Simulation summary

According to B3LYP-D4/C-PCM with no outer waters, aqueous-phase [Zr(C2O4)(OH)(H2O)4]+ (pentagonal bipyramidal, singlet, ligand bound by 2 carboxyl O; ligand, in any protonation state: oxalate) has a Zr–O(carboxyl) bond length of 2.149 angstrom, a Zr–OH bond length of 1.914 angstrom, a distance from Zr to the nearest coordinated water oxygen of 2.257 angstrom and a longest Zr–O(H2O) bond of 2.304 angstrom.